First-principles data

When a neutral Te vacancy (site 4 of 4) in CdZn4SeTe4 [Cm] (30-atom cell, from the pure elements) is calculated with PBEsol+D3(BJ) (remark: doubtful: it includes the strain energy of another functional's geometry), the energy of formation is 3.7 eV. When a neutral vacant Si site (Va_{Si}) (4-fold site) in tetragonal Ca2 Cu4 Si3 Zn1 [P-4m2] (30-site supercell, all Δμ = 0 relative to the elemental phases) is calculated with LDA (remark: doubtful: it includes the strain energy of another functional's geometry), the energy of formation is 2.5 eV. When a neutral Y-on-Sc antisite defect (Y_{Sc}) in rhombohedral Sc2 Y3 [R-3m] (supercell size: 35 atoms, chemical potential limit: Y-rich) is calculated with MACE-MPA-0 (machine-learned potential), the energy of formation is 0.1 eV. We ran SCAN on a neutral He interstitial (He_{i}) in hexagonal Hf4 N3 Si1 [P63/mmc] (64-site supercell, all Δμ = 0 relative to the elemental phases) (remark: doubtful: it includes the strain energy of another functional's geometry) and found that its energy of formation is 3.0 eV. When a neutral Ir-on-Cu antisite defect (Ir_{Cu}) in tetragonal Cu1 Ir3 [P4/mmm] (supercell size: 32 atoms, chemical potential limit: Cu-rich) is calculated with r2SCAN, the energy of formation is 0.2 eV. When a neutral Ti-on-Si antisite defect (Ti_{Si}) (next to 1 Ni, 3 Si and 3 Ti) in rhombohedral Co1 Ni2 Si10 Ti2 [R-3m] (45-site supercell, all Δμ = 0 relative to the elemental phases) is calculated with r2SCAN, the energy of formation is 1.2 eV. When neutral interstitial La (La_{i}) in rhombohedral La6 O12 Zr1 [R-3] (38-site supercell, all Δμ = 0 relative to the elemental phases) is calculated with SevenNet-l3i5 (machine-learned potential), the energy of formation is -7.5 eV. When a neutral Li-on-Mo antisite defect (Li_{Mo}) in O3-LiMoO2 (28-site supercell, all Δμ = 0 relative to the elemental phases) is calculated with PBEsol, the energy of formation is -2.6 eV. When a neutral vacant Al site (Va_{Al}) (next to 3 P and 1 Sb) in trigonal Al2 Ga4 P3 Sb3 [P3m1] (36-site supercell, all Δμ = 0 relative to the elemental phases) is calculated with r2SCAN+D3(BJ) (remark: doubtful: it includes the strain energy of another functional's geometry), the energy of formation is 3.5 eV. When a neutral vacant Se site (Va_{Se}) (site 4 of 6) in trigonal Hf1 Se6 Ta1 Ti1 [P3m1] (36-site supercell, all Δμ = 0 relative to the elemental phases) is calculated with r2SCAN (remark: doubtful: it includes the strain energy of another functional's geometry), the energy of formation is 2.4 eV. When a neutral vacant Ca site (Va_{Ca}) (next to 6 Ba and 6 Ca) in tetragonal Ba4 Ca5 [I4/mmm] (supercell size: 27 atoms, chemical potential limit: Ca-rich) is calculated with r2SCAN, the energy of formation is 0.9 eV. We ran r2SCAN on a neutral Ta vacancy in TaCo2B4 [Immm] (35-atom cell, from the pure elements) and found that its energy of formation is 3.5 eV.